Relaxed structures from a DFT study of interstitial H near the interface of pseudomorphic Si on Si0.75Ge0.25(001)

They can include metastable forms and reference structures, such as a clean host or a free molecule. Learned potentials proposed many of the starting structures, and made any amorphous part.

A periodic cell (Ge30HSi210, charge +1), relaxed in r2SCAN:
241
Lattice="12.287 0 0 0 12.287 0 0 0 32.6992" pbc="T T T"
Si 7.99 0.604 0.687
Si 11.672 1.871 0.691
Si 3.068 3.061 0.71
Si 6.743 4.326 0.69
Ge 10.441 5.527 0.713
Si 1.848 6.748 0.708
Si 5.522 7.999 0.706
Ge 9.207 9.22 0.713
Ge 0.636 10.406 0.69
Si 4.311 11.672 0.713
Si 2.433 4.897 2.049
Si 6.165 6.166 2.045
Ge 0.017 0.027 2.075
Si 3.697 1.227 2.067
Ge 7.38 2.466 2.071
Si 11.074 3.669 2.092
Si 9.844 7.378 2.108
Si 1.245 8.561 2.096
Si 4.905 9.829 2.076
Si 8.555 11.08 2.076
Si 1.886 0.615 3.442
Si 5.524 1.814 3.438
Si 0.613 4.316 3.435
Ge 4.292 5.548 3.416
Si 7.988 6.774 3.416
Si 3.072 9.222 3.445
Si 6.736 10.45 3.439
Si 9.252 3.06 3.451
Si 11.692 7.97 3.453
Ge 10.407 11.677 3.473
Si 6.148 0.004 4.807
Ge 1.23 2.458 4.83
Ge 4.92 3.661 4.842
Ge 8.618 4.924 4.819
Si 0.011 6.136 4.82
Si 3.65 7.388 4.808
Si 7.369 8.598 4.758
Si 11.082 9.803 4.794
Si 2.493 11.077 4.793
Si 9.818 1.259 4.857
Si 7.967 0.653 6.174
Si 11.654 1.841 6.22
Si 3.066 3.077 6.238
Si 6.775 4.292 6.217
Si 10.486 5.516 6.204
Si 1.844 6.746 6.181
Ge 5.535 7.96 6.16
Ge 9.227 9.169 6.156
Ge 0.63 10.465 6.181
Si 4.305 11.724 6.16
Si 1.225 8.578 7.529
Ge 4.932 9.876 7.546
Ge 8.63 11.088 7.55
Si 0.006 0.031 7.589
Si 3.694 1.238 7.568
Si 7.376 2.465 7.567
Si 11.078 3.683 7.574
Si 2.457 4.921 7.566
Si 6.145 6.111 7.566
Si 9.825 7.32 7.557
Si 1.856 0.635 8.929
Si 5.531 1.871 8.92
Si 9.233 3.048 8.915
Si 0.63 4.304 8.937
Si 4.309 5.496 8.916
Si 7.99 6.714 8.898
Ge 11.669 7.991 8.939
Ge 3.037 9.232 8.937
Si 6.782 10.473 8.919
Si 10.478 11.687 8.959
Si 8.611 4.888 10.247
Ge 6.177 0.029 10.309
Si 9.828 1.224 10.298
Si 1.267 2.475 10.289
Si 4.908 3.685 10.304
Si 0.038 6.133 10.307
Ge 3.694 7.329 10.326
Ge 7.42 8.609 10.269
Si 11.065 9.857 10.335
Si 2.404 11.088 10.305
Si 6.799 4.25 11.614
Si 8.027 0.635 11.708
Ge 11.701 1.81 11.668
Si 3.079 3.07 11.684
Ge 10.435 5.559 11.654
Si 1.829 6.748 11.716
Si 5.558 8.016 11.653
Si 9.236 9.258 11.697
Si 0.616 10.444 11.69
Ge 4.262 11.686 11.682
Si 6.468 6.226 12.836
Si 2.385 4.881 13.046
Si 9.837 7.422 13.041
Si 1.254 8.612 13.038
Si 3.635 1.241 13.067
Si 7.39 2.47 13.052
Ge 11.034 3.68 13.087
Ge 4.933 9.813 13.108
Si 8.614 11.077 13.068
Si 0.008 12.247 13.08
H 5.234 5.795 13.754
Si 1.836 0.574 14.431
Ge 5.515 1.837 14.426
Ge 11.682 8.029 14.428
Si 10.449 11.663 14.428
Si 9.171 3.09 14.452
Si 0.601 4.278 14.451
Si 8.06 6.792 14.459
Si 3.045 9.197 14.453
Si 6.8 10.463 14.458
Si 3.985 5.423 14.672
Ge 9.802 1.224 15.817
Ge 1.225 2.426 15.828
Si 8.586 4.92 15.811
Ge 12.285 6.128 15.838
Si 7.374 8.614 15.806
Si 11.042 9.864 15.829
Si 2.449 11.042 15.808
Si 6.137 12.266 15.829
Si 4.902 3.646 15.888
Si 3.643 7.408 15.871
Si 7.947 0.599 17.2
Si 11.651 1.838 17.216
Si 3.066 3.052 17.234
Si 6.754 4.32 17.186
Si 10.406 5.515 17.199
Si 1.834 6.762 17.24
Si 5.537 7.984 17.171
Si 9.209 9.214 17.177
Si 0.604 10.452 17.174
Si 4.286 11.658 17.167
Si 7.359 2.459 18.534
Si 6.135 6.15 18.542
Si 9.817 7.374 18.536
Si 4.906 9.825 18.527
Si 8.585 11.048 18.541
Si 12.277 12.28 18.546
Si 3.682 1.2 18.553
Si 11.04 3.683 18.551
Si 2.454 4.908 18.565
Si 1.21 8.619 18.552
Si 1.831 0.605 19.898
Si 5.523 1.84 19.893
Si 9.199 3.066 19.895
Si 0.599 4.299 19.899
Si 4.298 5.529 19.901
Si 7.978 6.762 19.892
Si 11.657 7.986 19.893
Si 3.066 9.216 19.889
Si 6.745 10.436 19.89
Si 10.431 11.664 19.89
Si 9.819 1.221 21.241
Si 1.22 2.453 21.243
Si 4.909 3.682 21.245
Si 8.59 4.914 21.241
Si 12.277 6.145 21.245
Si 3.678 7.374 21.244
Si 7.36 8.599 21.246
Si 11.044 9.827 21.246
Si 2.452 11.054 21.247
Si 6.139 12.283 21.241
Si 7.98 0.607 22.593
Si 11.663 1.839 22.59
Si 3.063 3.072 22.592
Si 6.752 4.297 22.595
Si 10.434 5.527 22.592
Si 1.835 6.758 22.593
Si 5.52 7.985 22.596
Si 9.204 9.212 22.597
Si 0.605 10.439 22.592
Si 4.295 11.673 22.593
Si 3.68 1.229 23.942
Si 7.367 2.453 23.942
Si 11.051 3.683 23.941
Si 2.45 4.914 23.942
Si 6.136 6.141 23.944
Si 9.822 7.369 23.944
Si 1.221 8.6 23.945
Si 4.909 9.83 23.943
Si 8.595 11.056 23.948
Si 12.28 12.285 23.942
Si 1.836 0.615 25.291
Si 5.524 1.841 25.291
Si 9.21 3.067 25.292
Si 0.608 4.3 25.291
Si 4.294 5.527 25.291
Si 7.981 6.754 25.293
Si 11.665 7.984 25.294
Si 3.066 9.216 25.291
Si 6.751 10.441 25.295
Si 10.439 11.671 25.295
Si 9.826 1.228 26.646
Si 1.225 2.459 26.642
Si 4.91 3.684 26.64
Si 8.594 4.909 26.643
Si 12.281 6.142 26.644
Si 3.681 7.372 26.638
Si 7.37 8.598 26.642
Si 11.055 9.828 26.644
Si 2.453 11.06 26.64
Si 6.137 12.286 26.642
Si 7.98 0.613 27.992
Si 11.671 1.845 27.995
Si 3.07 3.072 27.991
Si 6.751 4.295 27.992
Si 10.437 5.524 27.992
Si 1.841 6.759 27.989
Si 5.526 7.982 27.986
Si 9.211 9.215 27.993
Si 0.613 10.444 27.99
Si 4.295 11.673 27.993
Si 0.003 0.001 29.34
Si 3.684 1.232 29.345
Si 7.365 2.453 29.345
Si 11.056 3.687 29.35
Si 2.458 4.918 29.339
Si 6.134 6.14 29.339
Si 9.822 7.368 29.338
Si 1.231 8.603 29.34
Si 4.915 9.825 29.334
Si 8.598 11.06 29.343
Si 1.844 0.615 30.694
Si 5.524 1.843 30.702
Si 9.208 3.067 30.694
Si 0.62 4.304 30.692
Si 4.295 5.53 30.698
Si 7.975 6.758 30.684
Si 11.67 7.981 30.678
Si 3.081 9.21 30.689
Si 6.752 10.444 30.688
Si 10.447 11.679 30.686
Si 9.833 1.229 32.049
Si 1.232 2.461 32.044
Si 8.575 4.911 32.029
Si 0.02 6.154 32.035
Si 7.344 8.594 32.032
Si 11.056 9.826 32.011
Si 2.496 11.062 32.03
Si 6.144 12.283 32.048
Si 4.903 3.688 32.053
Si 3.685 7.372 32.056

A periodic cell (Ge30HSi210, net moment 1 μB), relaxed in r2SCAN:
241
Lattice="12.287 0 0 0 12.287 0 0 0 32.6992" pbc="T T T"
Si 7.991 0.598 0.691
Si 11.674 1.866 0.695
Si 3.069 3.055 0.713
Si 6.745 4.32 0.693
Ge 10.442 5.52 0.718
Si 1.849 6.741 0.71
Si 5.523 7.993 0.709
Ge 9.208 9.214 0.716
Ge 0.637 10.4 0.693
Si 4.312 11.667 0.716
Si 6.165 6.159 2.049
Ge 0.017 0.021 2.08
Si 3.697 1.22 2.073
Ge 7.38 2.459 2.077
Si 11.072 3.661 2.099
Si 2.432 4.89 2.053
Si 9.843 7.372 2.112
Si 1.244 8.553 2.1
Si 4.905 9.823 2.079
Si 8.556 11.073 2.082
Si 1.886 0.607 3.45
Si 5.523 1.806 3.446
Si 0.612 4.309 3.442
Ge 4.291 5.54 3.422
Si 7.987 6.766 3.421
Si 3.071 9.212 3.448
Si 6.736 10.442 3.444
Si 9.25 3.05 3.462
Si 11.69 7.963 3.458
Ge 10.409 11.669 3.48
Ge 1.227 2.45 4.839
Ge 8.615 4.916 4.828
Si 0.007 6.128 4.828
Si 3.649 7.379 4.814
Si 7.366 8.589 4.765
Si 11.081 9.794 4.804
Si 2.492 11.065 4.798
Si 6.147 12.281 4.815
Si 9.814 1.245 4.869
Ge 4.918 3.652 4.85
Si 7.963 0.635 6.19
Si 11.65 1.834 6.23
Si 3.062 3.068 6.247
Si 6.772 4.283 6.227
Si 10.482 5.509 6.215
Si 1.841 6.738 6.187
Ge 5.534 7.948 6.168
Ge 9.223 9.162 6.164
Ge 0.633 10.454 6.191
Si 4.303 11.709 6.165
Si 1.229 8.566 7.545
Si 0.005 0.021 7.596
Si 3.69 1.222 7.571
Si 7.374 2.452 7.574
Si 11.068 3.675 7.587
Si 2.451 4.915 7.574
Si 6.141 6.101 7.578
Si 9.818 7.315 7.567
Ge 4.932 9.863 7.559
Ge 8.618 11.066 7.577
Si 1.854 0.627 8.937
Si 5.527 1.853 8.918
Si 9.22 3.048 8.932
Si 0.621 4.3 8.946
Si 4.3 5.489 8.926
Si 7.985 6.709 8.911
Ge 11.664 7.984 8.946
Ge 3.045 9.217 8.956
Si 6.771 10.435 8.957
Si 10.477 11.68 8.966
Ge 6.178 0.015 10.316
Si 9.825 1.217 10.303
Si 1.265 2.47 10.296
Si 4.901 3.664 10.294
Si 8.581 4.886 10.265
Si 0.022 6.128 10.317
Ge 7.386 8.56 10.329
Si 11.06 9.852 10.341
Si 2.405 11.079 10.315
Ge 3.706 7.315 10.361
Si 6.76 4.262 11.612
Si 8.03 0.622 11.715
Ge 11.697 1.813 11.672
Si 3.073 3.077 11.686
Ge 10.416 5.556 11.663
Si 1.818 6.734 11.716
Si 9.232 9.246 11.701
Si 0.614 10.438 11.698
Ge 4.267 11.675 11.692
Si 5.563 7.909 11.751
Si 7.387 2.474 13.021
Si 1.256 8.605 13.043
Si 3.646 1.246 13.068
Ge 11.05 3.688 13.095
Si 2.442 4.907 13.061
Si 9.811 7.419 13.053
Ge 4.936 9.784 13.109
Si 8.614 11.067 13.07
Si 0.01 12.249 13.081
Si 6.202 5.96 13.195
H 6.62 4.713 14.125
Si 1.84 0.586 14.428
Ge 5.521 1.871 14.427
Si 9.162 3.118 14.438
Si 0.637 4.298 14.435
Ge 11.672 8.027 14.425
Si 10.448 11.671 14.427
Si 4.228 5.54 14.463
Si 8.029 6.819 14.461
Si 3.046 9.204 14.463
Si 6.794 10.472 14.461
Si 6.136 0 15.816
Ge 9.8 1.247 15.803
Ge 1.235 2.445 15.821
Si 4.891 3.729 15.825
Si 8.6 4.959 15.809
Ge 0.016 6.133 15.834
Si 3.672 7.385 15.819
Si 7.384 8.636 15.816
Si 11.048 9.871 15.825
Si 2.451 11.055 15.803
Si 7.949 0.613 17.191
Si 11.657 1.851 17.202
Si 3.095 3.078 17.201
Si 6.751 4.333 17.154
Si 10.425 5.519 17.195
Si 1.87 6.77 17.208
Si 5.533 7.999 17.156
Si 9.22 9.23 17.179
Si 0.612 10.46 17.17
Si 4.291 11.673 17.16
Si 12.282 0.005 18.535
Si 3.689 1.224 18.532
Si 7.36 2.48 18.516
Si 11.053 3.691 18.548
Si 2.464 4.917 18.546
Si 6.142 6.16 18.523
Si 9.83 7.38 18.528
Si 1.227 8.617 18.532
Si 4.911 9.835 18.518
Si 8.593 11.065 18.536
Si 1.842 0.619 19.882
Si 5.529 1.851 19.879
Si 9.203 3.076 19.882
Si 0.614 4.308 19.889
Si 4.306 5.539 19.886
Si 7.983 6.77 19.878
Si 11.671 7.994 19.881
Si 3.072 9.226 19.88
Si 6.75 10.446 19.88
Si 10.438 11.678 19.884
Si 6.144 0.006 21.23
Si 9.823 1.234 21.234
Si 1.229 2.462 21.235
Si 4.915 3.692 21.234
Si 8.595 4.923 21.23
Si 12.286 6.152 21.235
Si 3.684 7.381 21.233
Si 7.367 8.607 21.235
Si 11.054 9.834 21.235
Si 2.457 11.065 21.235
Si 7.985 0.614 22.586
Si 11.67 1.848 22.583
Si 3.072 3.078 22.584
Si 6.758 4.304 22.585
Si 10.441 5.534 22.582
Si 1.842 6.765 22.584
Si 5.526 7.991 22.586
Si 9.212 9.219 22.586
Si 0.612 10.448 22.584
Si 4.3 11.68 22.583
Si 12.284 0.004 23.935
Si 3.685 1.234 23.936
Si 7.372 2.459 23.935
Si 11.056 3.69 23.934
Si 2.456 4.92 23.935
Si 6.141 6.146 23.936
Si 9.827 7.374 23.935
Si 1.226 8.606 23.936
Si 4.914 9.835 23.934
Si 8.6 11.061 23.939
Si 1.842 0.619 25.285
Si 5.529 1.844 25.286
Si 9.215 3.071 25.286
Si 0.613 4.304 25.286
Si 4.299 5.53 25.285
Si 7.986 6.757 25.287
Si 11.671 7.988 25.287
Si 3.071 9.22 25.285
Si 6.756 10.445 25.288
Si 10.444 11.675 25.289
Si 6.141 0 26.638
Si 9.83 1.23 26.642
Si 1.229 2.462 26.638
Si 4.914 3.686 26.636
Si 8.598 4.912 26.638
Si 12.285 6.145 26.64
Si 3.685 7.375 26.633
Si 7.373 8.6 26.637
Si 11.058 9.831 26.639
Si 2.457 11.063 26.636
Si 7.984 0.613 27.989
Si 11.675 1.845 27.992
Si 3.074 3.073 27.988
Si 6.755 4.296 27.99
Si 10.441 5.524 27.989
Si 1.845 6.76 27.986
Si 5.53 7.983 27.983
Si 9.215 9.215 27.99
Si 0.617 10.444 27.987
Si 4.299 11.673 27.99
Si 0.006 0 29.338
Si 3.687 1.231 29.343
Si 7.368 2.453 29.344
Si 11.059 3.686 29.348
Si 2.46 4.917 29.338
Si 6.136 6.139 29.338
Si 9.825 7.367 29.336
Si 1.233 8.602 29.339
Si 4.918 9.824 29.332
Si 8.601 11.059 29.342
Si 1.847 0.612 30.694
Si 5.527 1.84 30.702
Si 9.211 3.064 30.694
Si 0.623 4.301 30.692
Si 4.297 5.527 30.698
Si 7.978 6.755 30.685
Si 11.672 7.978 30.679
Si 3.083 9.207 30.689
Si 6.755 10.442 30.688
Si 10.449 11.677 30.686
Si 1.233 2.457 32.046
Si 8.576 4.907 32.031
Si 0.021 6.15 32.037
Si 7.345 8.59 32.033
Si 11.057 9.822 32.012
Si 2.497 11.058 32.031
Si 6.146 12.28 32.05
Si 9.835 1.225 32.051
Si 4.904 3.684 32.055
Si 3.686 7.368 32.057

A periodic cell (Ge30HSi210, charge -1), relaxed in r2SCAN:
241
Lattice="12.287 0 0 0 12.287 0 0 0 32.6992" pbc="T T T"
Si 7.986 0.607 0.691
Si 11.669 1.873 0.696
Si 3.064 3.063 0.714
Si 6.74 4.329 0.694
Ge 10.438 5.529 0.717
Si 1.845 6.749 0.711
Si 5.519 8.001 0.71
Ge 9.204 9.222 0.717
Ge 0.632 10.408 0.694
Si 4.307 11.674 0.718
Ge 0.01 0.028 2.083
Si 3.69 1.228 2.075
Ge 7.375 2.468 2.078
Si 11.067 3.67 2.099
Si 2.427 4.898 2.056
Si 6.159 6.167 2.051
Si 9.837 7.379 2.114
Si 1.238 8.561 2.101
Si 4.899 9.831 2.082
Si 8.548 11.082 2.082
Si 5.517 1.816 3.447
Si 0.605 4.317 3.444
Ge 4.284 5.55 3.426
Si 7.981 6.775 3.424
Si 6.73 10.45 3.447
Si 1.878 0.617 3.453
Si 9.245 3.062 3.462
Si 11.684 7.971 3.46
Si 3.064 9.221 3.451
Ge 10.398 11.678 3.481
Si 6.14 0.004 4.816
Ge 1.218 2.459 4.844
Ge 8.607 4.926 4.832
Si 0 6.136 4.832
Si 3.641 7.389 4.82
Si 7.358 8.598 4.769
Si 11.068 9.802 4.804
Si 2.482 11.075 4.8
Si 9.807 1.259 4.869
Ge 4.91 3.661 4.855
Si 7.958 0.65 6.189
Si 11.64 1.844 6.236
Si 6.764 4.295 6.232
Si 10.475 5.52 6.219
Si 1.833 6.747 6.194
Ge 5.526 7.959 6.176
Ge 9.215 9.168 6.172
Ge 0.616 10.464 6.189
Si 4.295 11.719 6.166
Si 3.053 3.079 6.252
Si 1.206 8.579 7.541
Si 12.279 0.028 7.601
Si 3.682 1.232 7.572
Si 7.367 2.464 7.579
Si 11.059 3.687 7.593
Si 2.444 4.923 7.584
Si 6.132 6.111 7.587
Si 9.807 7.319 7.578
Ge 4.922 9.877 7.562
Ge 8.613 11.083 7.572
Si 1.844 0.634 8.937
Si 5.518 1.865 8.922
Si 9.211 3.063 8.942
Si 4.293 5.498 8.938
Si 7.973 6.713 8.926
Ge 3.02 9.231 8.944
Si 0.61 4.312 8.955
Ge 11.653 7.989 8.958
Si 6.772 10.453 8.951
Si 10.467 11.68 8.976
Ge 6.17 0.027 10.316
Si 9.82 1.227 10.303
Si 1.259 2.475 10.295
Si 4.902 3.67 10.31
Si 8.574 4.891 10.292
Si 0.004 6.131 10.337
Ge 3.674 7.342 10.343
Ge 7.391 8.591 10.317
Si 2.394 11.088 10.315
Si 11.037 9.848 10.362
Si 8.025 0.638 11.715
Ge 11.694 1.817 11.672
Si 3.064 3.086 11.687
Si 6.747 4.286 11.652
Ge 10.39 5.596 11.695
Si 1.811 6.734 11.724
Si 5.542 7.95 11.697
Si 9.226 9.21 11.739
Si 0.605 10.434 11.698
Ge 4.258 11.682 11.694
Si 7.386 2.481 13.045
Si 6.111 6.101 13.011
Si 3.643 1.255 13.063
Ge 11.048 3.7 13.083
Si 2.458 4.909 13.074
Si 1.231 8.599 13.052
Ge 4.929 9.796 13.103
Si 8.613 11.072 13.06
Si 0.008 12.248 13.08
Si 9.652 7.367 13.155
Si 1.843 0.583 14.426
Ge 5.519 1.861 14.435
Si 9.19 3.084 14.444
Si 0.638 4.297 14.424
Si 4.304 5.537 14.422
Ge 11.616 8.004 14.395
Si 10.451 11.652 14.427
Si 3.04 9.191 14.457
Si 6.8 10.485 14.454
Si 7.707 6.681 14.636
H 6.406 6.27 15.61
Ge 9.813 1.219 15.807
Ge 1.242 2.447 15.814
Si 4.926 3.734 15.812
Si 8.629 4.884 15.834
Ge 0.024 6.139 15.817
Si 3.706 7.371 15.796
Si 7.391 8.68 15.83
Si 11.063 9.853 15.816
Si 2.462 11.049 15.797
Si 6.139 12.283 15.818
Si 5.549 7.999 17.141
Si 7.955 0.604 17.196
Si 11.667 1.846 17.201
Si 3.113 3.088 17.178
Si 6.77 4.315 17.164
Si 10.446 5.51 17.184
Si 1.889 6.773 17.181
Si 9.234 9.241 17.174
Si 0.62 10.456 17.16
Si 4.297 11.666 17.162
Si 0.003 0 18.531
Si 3.699 1.23 18.518
Si 7.36 2.464 18.528
Si 11.06 3.687 18.547
Si 2.475 4.922 18.531
Si 6.155 6.16 18.507
Si 9.832 7.375 18.514
Si 1.239 8.612 18.519
Si 4.909 9.823 18.517
Si 8.6 11.06 18.541
Si 1.851 0.621 19.872
Si 5.533 1.837 19.885
Si 9.209 3.068 19.881
Si 0.626 4.305 19.879
Si 4.321 5.539 19.875
Si 7.987 6.766 19.872
Si 11.677 7.989 19.864
Si 3.073 9.229 19.879
Si 6.749 10.442 19.877
Si 10.445 11.678 19.885
Si 9.833 1.234 21.236
Si 1.237 2.461 21.229
Si 4.92 3.69 21.227
Si 8.602 4.92 21.224
Si 0.006 6.151 21.224
Si 3.689 7.379 21.225
Si 7.373 8.604 21.228
Si 11.061 9.829 21.226
Si 2.459 11.066 21.232
Si 6.146 12.284 21.234
Si 7.99 0.614 22.583
Si 11.678 1.849 22.581
Si 3.078 3.077 22.58
Si 6.762 4.303 22.579
Si 10.447 5.533 22.574
Si 1.847 6.764 22.578
Si 5.531 7.99 22.579
Si 9.217 9.218 22.579
Si 0.614 10.45 22.579
Si 4.303 11.675 22.584
Si 0.001 0.005 23.934
Si 3.689 1.234 23.933
Si 7.376 2.46 23.932
Si 11.062 3.692 23.931
Si 2.459 4.92 23.93
Si 6.145 6.145 23.93
Si 9.832 7.374 23.929
Si 1.23 8.606 23.93
Si 4.916 9.831 23.933
Si 8.604 11.06 23.935
Si 1.845 0.62 25.283
Si 5.532 1.846 25.283
Si 9.218 3.074 25.283
Si 0.616 4.307 25.284
Si 4.302 5.532 25.281
Si 7.989 6.759 25.282
Si 11.673 7.99 25.282
Si 3.073 9.22 25.283
Si 6.759 10.445 25.284
Si 10.446 11.678 25.287
Si 6.143 0.002 26.635
Si 9.831 1.233 26.64
Si 1.23 2.464 26.636
Si 4.915 3.688 26.633
Si 8.6 4.915 26.635
Si 0 6.148 26.637
Si 3.686 7.375 26.631
Si 7.375 8.601 26.634
Si 11.06 9.833 26.636
Si 2.459 11.064 26.634
Si 7.984 0.617 27.988
Si 11.675 1.85 27.99
Si 3.074 3.077 27.987
Si 6.755 4.3 27.987
Si 10.442 5.529 27.987
Si 1.845 6.763 27.986
Si 5.53 7.986 27.981
Si 9.216 9.219 27.987
Si 0.617 10.448 27.985
Si 4.299 11.677 27.988
Si 0.004 0.004 29.337
Si 3.686 1.235 29.342
Si 7.366 2.457 29.342
Si 11.057 3.69 29.347
Si 2.459 4.921 29.337
Si 6.135 6.143 29.336
Si 9.824 7.371 29.335
Si 1.232 8.607 29.338
Si 4.918 9.828 29.331
Si 8.6 11.063 29.34
Si 1.844 0.618 30.694
Si 5.524 1.847 30.702
Si 9.208 3.071 30.693
Si 0.62 4.307 30.691
Si 4.295 5.533 30.698
Si 7.975 6.761 30.684
Si 11.671 7.985 30.678
Si 3.082 9.213 30.689
Si 6.753 10.447 30.688
Si 10.447 11.682 30.686
Si 6.141 -0.001 32.05
Si 1.229 2.463 32.046
Si 8.572 4.914 32.03
Si 0.017 6.156 32.037
Si 7.341 8.597 32.034
Si 11.054 9.828 32.013
Si 2.494 11.064 32.032
Si 9.831 1.231 32.051
Si 4.9 3.69 32.056
Si 3.682 7.375 32.057
